1. tetragonal tungsten diiodide dioxide (space group P4/mmm, no. 123): r2SCAN+rVV10 intensity reflection coefficient at 450 nm 34 %, intensity reflection coefficient at 550 nm 48 %, intensity reflection coefficient at 633 nm 53 %, intensity reflection coefficient at 650 nm 53 %
2. tetragonal BaIn2As (space group P4mm, no. 99): r2SCAN+rVV10 intensity reflection coefficient at 450 nm 55 %, intensity reflection coefficient at 550 nm 47 %, intensity reflection coefficient at 633 nm 46 %, intensity reflection coefficient at 650 nm 46 %